Calculated properties

Task: estimate the harmonic transition-state theory on RPBE//rev-vdW-DF2 result for the elementary step N₂H₄* → NH₂NH* + H* on Cl-covered Ir(111) with 7.8 preadsorbed Cl atoms per nm² (1.03 nm² surface supercell) (remark: the barrier may be too high, as the path starts above the reactants' lowest state; the layer rearranges into a higher form than its reference, and a lower one may exist; the search may have missed a lower arrangement of the layer).
Answer: log10 of the reverse reaction rate per site in s⁻¹ at unit coverages and 300 °C 5.9